We ran rev-vdW-DF2//r²SCAN+rVV10 on the reaction Zr(CH3)3* + F* + CH4(g) → Zr(CH3)4* + HF(g) at a top Zr atom (originally bonded to 6 F) on ZrF$_{4}$ (β polymorph), (100) surface (1.54 nm² cell) (remark: not checked against measurements) and found that its ligand uptake energy (negative = exothermic) is 2.97 eV.

We ran RPBE//r²SCAN+rVV10 on the reaction Ni(HCOO)* + HCOOH(g) → Ni(HCOO)2* + H* (on O) at a top Ni atom (originally bonded to 5 O) on clean NiO(100) (1.38 nm² cell) (remark: not checked against measurements) and found that its ligand uptake energy (negative = exothermic) is 0.05 eV.

We ran rev-vdW-DF2//r²SCAN+rVV10 on the reaction La(OCH3)* + CH3OH(g) → La(OCH3)2* + H* (on O) at a top La atom (originally bonded to 6 O) on pristine hexagonal La$_{2}$O$_{3}$(0001) (1.20 nm² cell) (remark: not checked against measurements) and found that its ligand uptake energy (negative = exothermic) is -1.20 eV.

When the reaction Al* + F* + Hacac(g) → Al(acac)* + HF(g) at a top Al atom (originally bonded to 2 O and 2 F) on amorphous Al$_{2}$O$_{3}$ film surface carrying 7.2 fluorine atoms per nm² (1.11 nm² cell) is calculated with rev-vdW-DF2//r²SCAN+rVV10 (remark: not checked against measurements; one patch of a glass that a learned potential made; the surface is metastable, as it has a lower form), the ligand uptake energy (negative = exothermic) is -0.60 eV.

When the reaction Hf(CH3)* + F* + Al(CH3)3(g) → Hf(CH3)2* + AlF(CH3)2(g) at a top Hf atom (originally bonded to 5 F and 1 O) on amorphous HfO$_{2}$ film surface carrying 6.7 fluorine atoms per nm² (1.19 nm² cell) is calculated with rev-vdW-DF2//r²SCAN+rVV10 (remark: not checked against measurements; a state may be metastable; one patch of a glass that a learned potential made; the surface is metastable, as it has a lower form), the ligand uptake energy (negative = exothermic) is 0.54 eV.

We ran RPBE//r²SCAN+rVV10 on the reaction Zr(acac)2* + F* + Sn(acac)2(g) → Zr(acac)3* + SnF(acac)(g) at a top Zr atom (originally bonded to already come out onto the surface, 6.4 Å from its site, and has 6 F) on fluorinated m-ZrO$_{2}$(-111) with 18.0 F/nm² (in a rebuilt form of the surface, 1.33 nm² cell) (remark: not checked against measurements; crowded by its periodic images; includes a rearrangement of the surface; the surface has many rebuilt forms, and lower ones may exist; the surface is metastable, as it has a lower form) and found that its ligand uptake energy (negative = exothermic) is 1.26 eV.

We ran ωB97M-V//r²SCAN+rVV10 on the reaction Ga(CH3)2* + F* + Al(CH3)3(g) → Ga(CH3)3* + AlF(CH3)2(g) at a top Ga atom (originally bonded to 3 F and 2 O) on fluorine-passivated β-Ga$_{2}$O$_{3}$(010) with 11.6 fluorine atoms per nm² (1.37 nm² cell) (remark: not checked against measurements; a state may be metastable; the surface is metastable, as it has a lower form) and found that its ligand uptake energy (negative = exothermic) is -0.16 eV.

We ran RPBE//r²SCAN+rVV10 on the reaction Al(acac)2* + F* + Sn(acac)2(g) → Al(acac)3* + SnF(acac)(g) at the added Al atom (originally bonded to 5 F) on α-AlF3(01-12) with one added AlF3 unit (1.92 nm² cell) (remark: not checked against measurements; a state may be metastable; crowded by its periodic images) and found that its ligand uptake energy (negative = exothermic) is 1.15 eV.

When the reaction La* + F* + Hacac(g) → La(acac)* + HF(g) at a top La atom (originally bonded to 9 F) on LaF3(0001) (1.33 nm² cell) is calculated with r²SCAN+rVV10 (remark: not checked against measurements), the ligand uptake energy (negative = exothermic) is -0.02 eV.

When the reaction In* + F* + H2(g) → InH* + HF(g) at a top In atom (originally bonded to 6 F) on InF3(01-12) (1.17 nm² cell) is calculated with ωB97M-V//r²SCAN+rVV10 (remark: not checked against measurements; a state may be metastable), the ligand uptake energy (negative = exothermic) is 1.27 eV.

We ran r²SCAN+rVV10 on the reaction Zn(HCOO)* + Cl* + HCOOH(g) → Zn(HCOO)2* + HCl(g) at a top Zn atom (originally bonded to 4 Cl) on δ-ZnCl$_{2}$ cut to expose its (100) plane (1.82 nm² cell) (remark: not checked against measurements) and found that its ligand uptake energy (negative = exothermic) is 0.24 eV.

When the reaction Zr(py)* + pyridine(g) → Zr(py)2* (py = pyridine) at a top Zr atom (originally bonded to 6 F) on ZrF$_{4}$ (β polymorph), (-111) surface (1.80 nm² cell) is calculated with RPBE//r²SCAN+rVV10 (remark: not checked against measurements; a state may be metastable), the ligand uptake energy (negative = exothermic) is 0.27 eV.

We ran ωB97M-V//r²SCAN+rVV10 on the reaction Sn* + F* + HCOOH(g) → Sn(HCOO)* + HF(g) at a top Sn atom (originally bonded to 5 O and 1 F) on fluorinated rutile SnO$_{2}$(110) slab with 9.3 surface F per nm² (1.29 nm² cell) (remark: not checked against measurements; a state may be metastable; sensitive to the slab's thickness) and found that its ligand uptake energy (negative = exothermic) is 0.08 eV.

When the reaction GaI2* + F* + HI(g) → GaI3* + HF(g) at a top Ga atom (originally bonded to 5 F) on five-coordinate site of GaF$_{3}$(01-12) (2.01 nm² cell) is calculated with ωB97M-V//r²SCAN+rVV10 (remark: not checked against measurements; a state may be metastable), the ligand uptake energy (negative = exothermic) is 0.75 eV.

We ran r²SCAN+rVV10 on the reaction Zn(NMe3)* + NMe3(g) → Zn(NMe3)2* at a top Zn atom (originally bonded to 4 F and 1 O) on fluorinated wurtzite ZnO (10-10) surface with an F coverage of 11.9 nm⁻² (1.34 nm² cell) (remark: not checked against measurements; a state may be metastable; the surface is metastable, as it has a lower form) and found that its ligand uptake energy (negative = exothermic) is -1.39 eV.

When the reaction Hf(C2H5)2* + F* + Zn(C2H5)2(g) → Hf(C2H5)3* + ZnF(C2H5)(g) at a top Hf atom (originally bonded to 6 F) on amorphous HfF4 (1.39 nm² cell) is calculated with HSE06-D3(BJ)//r²SCAN+rVV10 (remark: not checked against measurements; one site of one small amorphous model), the ligand uptake energy (negative = exothermic) is 1.69 eV.